We ran HSE06 on r²SCAN geometries on an O atom (bonded to 1 In and 2 Ga; 2.41 Å from the defect) at an O vacancy (charge +2; the missing O was bonded to 1 In, 2 Ga and 1 Zn; nearest metals In at 2.4 Å, Ga at 2.5 Å, Zn at 2.5 Å, Ga at 2.7 Å and Ga at 3.3 Å) in low-density a-InGaZnO4 model with ρ = 5.53 g·cm⁻³ (remark: such values missed their lab check; a learned potential made the glass) and found that its oxygen-17 quadrupolar coupling C_Q is 6.69 MHz.